{"compound": "ordered HfSnS3.5Se0.5", "space_group": "P3m1", "method": "PET-OMAD-S+D3(BJ) (machine-learned potential)", "remark": "without LO-TO splitting", "top optical phonon [cm-1]": 353}